First-principles data

crystal & symmetry & system & lab value & theory & remark & result \\
\hline
In3GaN4 & Pm & -0.75% biaxial strain in the (001) plane & - & GFN1-xTB (tight binding) & - & energy relative to the unstrained structure 0.911 meV per atom; average in-plane stress (tensile positive) -1.046 GPa \\
CuBiS$_2$ & P4/mmm, #123 & - & - & DFT (PBEsol) & - & N(E) within ~0.2 eV of E$_F$ 0.335 states/eV per atom; mean carrier speed at the Fermi energy 3.254 10⁵ m/s \\
WRe$_3$B$_8$ & Imm2, #44 & +1.2% (001) biaxial strain & - & DFT (PBEsol) & - & mean atomic volume 9.3 Å³/atom \\
GaAl$_2$P$_3$ & Cm, #8 & - & - & MS2 & - & calculated energy gap 2.09 eV \\
ZrVTa$_2$Ti$_2$C$_6$ & P3m1, #156 & -3% (0001) biaxial strain, out-of-plane dimension fixed & - & DFT (PBEsol) & - & N(E) within ~0.4 eV of E$_F$ 0.294 states/eV per atom; energy relative to the unstrained structure 44.67 meV per atom; average in-plane stress (tensile positive) -24.09 GPa \\
SnSiNSb & P3m1, #156 & P = 4 GPa & - & r2SCAN meta-GGA & - & N(E) within ~0.2 eV of E$_F$ 0.149 states/eV per atom \\
SrCaAsBr & P4/mmm, #123 & - & - & r2SCAN meta-GGA & - & calculated energy gap 0.18 eV \\
RbSmFeS$_3$ & Cmcm, #63 & - & - & DFT (PBE) & - & formation energy per atom -1.56 eV/atom \\
MnNbC$_2$ & Amm2, #38 & - & - & PET-OMat-S (machine-learned potential) & - & formation energy per atom 0.45 eV/atom \\
Ti$_4$ZnSnC$_2$ & P$\bar{6}$m2, #187 & - & - & DFT (PBEsol) & - & mean atomic volume 14.0 Å³/atom \\
h-BN & P63/mmc & +3.38% shear strain between [11-20] and [1-100] & - & GFN1-xTB (tight binding) & - & average electron effective mass 0.72 m0 \\
ordered SnGe$_{1.5}$Si$_{0.5}$N$_4$ & Cm, #8 & -2.4% uniaxial deformation along [001] & - & DFT (PBEsol) & doubtful & orientationally averaged effective hole mass (harmonic average) 0.832 m0 \\
AuScO$_2$ & R$\bar{3}$m, #166 & - & - & DFT (PBEsol) & doubtful & average electron effective mass 0.36 m0 \\
CuAgCl$_2$ & P4/mmm, #123 & - & - & DFT (PBEsol) & without LO-TO splitting & ω$_{max}$(Γ) 231 cm⁻¹ \\
high-temperature clinoenstatite (MgSiO$_3$) & - & +0.5% (010) biaxial strain & - & DFT (PBE) & - & longest O–X distance (X = first-shell neighbor) 1.694 Å; lattice strain Δd/d$_0$ of the (010) planes -0.359 % \\
SnZrS$_4$ & - & sheet & - & DFT (PBE) & - & valence band maximum below the vacuum level 6.52 eV \\
Cs$_2$PbSnI$_6$ & P4/m, #83 & - & - & PET-OMAD-S (machine-learned potential) & - & G$_H$ 6.36 GPa; Hill-averaged Young's modulus 16.90 GPa; single-crystal elastic constant C11 20.81 GPa; single-crystal elastic constant C12 15.31 GPa; single-crystal elastic constant C13 9.42 GPa; single-crystal elastic constant C33 40.62 GPa \\
L12 Au$_3$Ni & - & - & - & EAM (force field) & - & G$_H$ 38.74 GPa; Hill-averaged Young's modulus 107.8 GPa; single-crystal elastic constant C11 193.6 GPa; single-crystal elastic constant C12 149.8 GPa; single-crystal elastic constant C44 56.78 GPa; Poisson's ratio (Hill) 0.391 \\
Ti$_3$CuAl$_2$ & P2/m, #10 & - & - & r2SCAN meta-GGA & doubtful: it includes the strain energy of another functional's geometry & formation energy per atom -0.31 eV/atom \\
Tl2SbBi & P4/mmm & - & - & DFT (PBEsol) & - & N(E) within ~0.2 eV of E$_F$ 0.493 states/eV per atom; mean carrier speed at the Fermi energy 6.479 10⁵ m/s \\
GeSi$_{11}$ & Pmm2, #25 & +3% uniaxial deformation along [010] & - & GW (G₀W₀@PBE) & - & calculated smallest direct gap 0.686 eV \\
SnZrSi$_2$O$_8$ & I$\bar{4}$m2, #119 & - & - & DFT (PBE) & - & average electron effective mass 0.41 m0 \\
CuCd & Pm$\bar{3}$m, #221 & +0.5% (001) biaxial strain & - & LAK & - & N(E) within ~0.2 eV of E$_F$ 0.262 states/eV per atom; mean carrier speed at the Fermi energy 14.36 10⁵ m/s; energy relative to the unstrained structure 0.319 meV per atom; average in-plane stress (tensile positive) 0.772 GPa \\
ordered Ge$_{0.25}$Si$_{0.75}$ & P$\bar{4}$m2, #115 & -4.5% (001) biaxial strain & - & Tersoff (force field) & - & energy relative to the unstrained structure 39.91 meV per atom; average in-plane stress (tensile positive) -6.989 GPa \\
Fe$_2$Pt$_3$Ni$_3$ & P4mm, #99 & -2% (001) biaxial strain & - & DFT (PBEsol) & - & magnetization M 1.13 μB/atom \\
KMnH$_3$ & Pm$\bar{3}$m, #221 & - & - & DFT-LDA & - & magnetization M 0.78 μB/atom \\
L10 NiCu & P4/mmm & -0.8% biaxial strain in the (001) plane & - & DFT (PBEsol) & - & lattice strain Δd/d$_0$ of the (001) planes 1.090 % \\
CuSnF6 & P-1 & - & - & HSEsol & - & calculated energy gap 4.19 eV \\
NaFeO2 & R-3m & spins alternating (10-11) planes & NaFeO2 (phase not stated): density = 4.05 g/cm³ & DFT-LDA & - & density 5.130 g/cm3; mean distance to the closest neighbouring atom 2.002 Å \\
SnPbGe$_2$ & Pmm2, #25 & under +4.5% shear between [010] and [100] & - & MACE-MPA-0 (machine-learned potential) & - & energy relative to the unstrained structure 1.490 meV per atom; tangential stress 0.348 GPa \\
Ti$_3$SnS$_8$ & - & sheet & - & HSEsol & - & valence band maximum below the vacuum level 6.70 eV \\
LiMg2 & P63/mmc & -2% uniaxial strain along [0001] & - & DFT (PBEsol) & - & energy relative to the unstrained structure 2.089 meV per atom; applied uniaxial stress (σ > 0 for tension) -1.440 GPa \\